Calculated properties

Formula; Space group; Theory; Shear elastic modulus [GPa]; Young's modulus [GPa]
tetragonal Mg3Pt12Ta; P4/mmm, no. 123; DFT-r2SCAN; 95; 250
monoclinic ordered Bi2Te0.5Se2.5; P2/m, no. 10; r2SCAN+rVV10; 20; 50
tetragonal AlFeNa2O4; I-4, no. 82; r2SCAN+U; 32; 84
LaInSe2; R-3m; DFT-r2SCAN; 19; 48
tetragonal Ac7BaSb5SeTe2; P4/mmm, no. 123; r2SCAN+rVV10; 30; 75
triclinic CoCu4I5; P1, no. 1; DFT-r2SCAN; 13; 36
tetragonal BiPaPd6; P4/mmm, no. 123; DFT (LDA); 46; 126
monoclinic ordered GeTe0.5Se1.5; C2, no. 5; r2SCAN+rVV10; 13; 32
cubic Pt6SnZr; Fm-3m, no. 225; DFT-r2SCAN; 85; 227
rhombohedral Ag4Al3MgO8; R-3m, no. 166; DFT-r2SCAN; 59; 158
RbCu2VSe2S2; Ama2; DFT-r2SCAN; 13; 33
monoclinic Mg4N6TaTi; C2, no. 5; DFT-r2SCAN; 133; 324
hexagonal Al9CsRh2; P6/mmm, no. 191; DFT-r2SCAN; 47; 117
Ca3CdTe4O16; P2; DFT-r2SCAN; 44; 116
trigonal Se2Te; P-3m1, no. 164; r2SCAN+rVV10; 19; 47
cubic Al2LiRu; Fm-3m, no. 225; DFT-r2SCAN; 66; 169
monoclinic N2Ti5; C2/c, no. 15; DFT-r2SCAN; 97; 247
orthorhombic BaLu2S4; Pnma, no. 62; DFT-r2SCAN; 39; 98
NiAs-type cobalt monoantimonide; -; DFT-r2SCAN; 75; 185
monoclinic Cu16La7O32Rb; P2, no. 3; r2SCAN+U; 48; 129
triclinic Ba12MoP11Sn4; P1, no. 1; r2SCAN+rVV10; 21; 54
orthorhombic Al2LaZn3; Cmmm, no. 65; DFT-r2SCAN; 49; 122
orthorhombic FGeLiO2; Pnma, no. 62; r2SCAN+rVV10; 98; 243
tetragonal FK3Nb2O6; I4/mmm, no. 139; DFT-r2SCAN; 49; 125